| crystal | symmetry | case | theory | result | experimental value |
|---|---|---|---|---|---|
| Y2Rh2Al | C2/c | - | r2SCAN meta-GGA | density ρ 6.76 g/cc; formation energy with respect to competing phases 11 meV/atom; cohesive energy 5.47 eV atom⁻¹; electronic DOS g(EF) 0.50 per eV per atom | - |
| Al1 Se1 | R3m, no. 160 | - | r²SCAN+rVV10 | density ρ 3.52 g/cc; formation energy with respect to competing phases 7 meV/atom; cohesive energy 4.04 eV atom⁻¹ | - |
| CaCdClF3 | P4/nmm | - | r²SCAN+rVV10 | density ρ 4.67 g/cc; formation energy with respect to competing phases 35 meV/atom; cohesive energy 4.35 eV atom⁻¹ | - |
| orthorhombic WTe2 | - | - | r²SCAN+rVV10 | density ρ 9.23 g/cc; formation energy with respect to competing phases -72 meV/atom; cohesive energy 4.58 eV atom⁻¹; electronic DOS g(EF) 0.13 per eV per atom | density 9.43 g/cm³ (orthorhombic, 298 K) |
| O4 Si1 Tl4 | I-4, no. 82 | - | r2SCAN meta-GGA | density ρ 7.56 g/cc; formation energy with respect to competing phases 67 meV/atom; cohesive energy 4.18 eV atom⁻¹ | - |
| Pt1 Rh1 Sb2 | P-3m1, no. 164 | - | BEEF-vdW | density ρ 10.78 g/cc; electronic DOS g(EF) 0.52 per eV per atom | - |
| S1 Se1 Ta1 | R3m, no. 160 | - | r²SCAN+rVV10 | density ρ 7.74 g/cc; electronic DOS g(EF) 0.523 per eV per atom | - |
| Gd2CH2 | P-3m1, no. 164 | - | r2SCAN meta-GGA | density ρ 7.49 g/cc; formation energy with respect to competing phases 20 meV/atom; cohesive energy 4.64 eV atom⁻¹; electronic DOS g(EF) 0.05 per eV per atom | - |
| Mo1 Ni1 P1 | Pnma, no. 62 | - | r2SCAN meta-GGA | density ρ 8.46 g/cc; formation energy with respect to competing phases 33 meV/atom; cohesive energy 5.10 eV atom⁻¹; electronic DOS g(EF) 0.71 per eV per atom | Mo1 Ni1 P1 (ordered Fe2P (C22) type, P-62m): density 8.26 g/cm³ (measured density) |
| Re1 Si1 Zr1 | P-62m, no. 189 | - | r2SCAN meta-GGA | density ρ 10.57 g/cc; formation energy with respect to competing phases -155 meV/atom; cohesive energy 6.74 eV atom⁻¹; electronic DOS g(EF) 0.24 per eV per atom | - |
| BaCd2Sb2 | P-3m1 | - | r²SCAN+rVV10 | density ρ 6.26 g/cc; formation energy with respect to competing phases -58 meV/atom; cohesive energy 2.78 eV atom⁻¹ | - |
| ScTaN2 | P63/mmc | - | r2SCAN meta-GGA | density ρ 9.83 g/cc; formation energy with respect to competing phases -77 meV/atom; cohesive energy 7.26 eV atom⁻¹; electronic DOS g(EF) 0.01 per eV per atom | - |
| Co2FeGa | Fm-3m | - | r2SCAN meta-GGA | density ρ 8.86 g/cc; formation energy with respect to competing phases -14 meV/atom; cohesive energy 4.49 eV atom⁻¹; electronic DOS g(EF) 0.34 per eV per atom | - |
| Rb2 Si12 Yb5 | P-4m2, no. 115 | non-spin-polarized | r²SCAN+rVV10 | density ρ 5.17 g/cc; cohesive energy 4.17 eV atom⁻¹; electronic DOS g(EF) 0.374 per eV per atom | - |
| Bi2 Pb1 Pt2 Sb1 | Pm, no. 6 | - | r²SCAN+rVV10 | density ρ 12.36 g/cc; formation energy with respect to competing phases 14 meV/atom; cohesive energy 4.18 eV atom⁻¹; electronic DOS g(EF) 0.28 per eV per atom | - |
| Te2 Tl1 Y1 | R-3m, no. 166 | - | r²SCAN+rVV10 | density ρ 6.65 g/cc; formation energy with respect to competing phases -54 meV/atom; cohesive energy 4.15 eV atom⁻¹ | density 6.49 g/cm³ (α-NaFeO2 type, X-ray density) |